Calculated properties

- Mn3Pt [No. 115]: r2SCAN formation energy -0.5 eV/atom